Computed values

We ran a mean-field microkinetic model on optB88-vdW//rev-vdW-DF2 (worse than guessing on published processes) on thermal ALD of Ir on Ir(111) from IrCp(CO)2, then O3, then H2 (doses: 10 Pa for 2 s then 100 Pa for 10 s then 100 Pa for 10 s, with 5 s purges) (remark: this model missed its lab check; the precursor already loosens a ligand as it lands; the model has no sink for the precursor's carbon, so any that stays limits growth; self-limited growth; the outcome rests on a by-product's vapour pressure, which is very unsure) and found that its net Ir gain per ALD cycle at a substrate temperature of 400 °C is 2.2 atoms/nm².